First-principles data

Q: What does HSE06 hybrid DFT give for Hf2SSeTe2 (P3m1) (remark: doubtful: it includes the strain energy of another functional's geometry)?
A: The E_f is -1.30 eV per atom.